- NbMoSe₄, two-dimensional crystal: GFN1-xTB (tight binding) density of states within about 0.2 eV of the Fermi level 0.712 states/eV per atom
- MgNi₂In (space group Fm3̄m), on the lattice of MgAg2In: PET-OMat-S (machine-learned potential) (remark: without LO-TO splitting) highest zone-center phonon frequency 162 cm-1
- CoIr₂Si₆ (space group P3̄m1): GGA-PBE formation energy -0.39 eV/atom
- CuBiS2 (space group P3m1): GGA-PBEsol lattice constant a 3.819 Å, lattice constant c 7.131 Å, density 6.208 g/cm³, mean distance to the nearest neighbour 2.381 Å, shortest distance from Bi to its first shell of neighbours 2.757 Å, longest distance from Bi to its first shell of neighbours 2.766 Å; vs experiment: CuBiS2 (emplectite, Pnma): density 6.38 g/cm³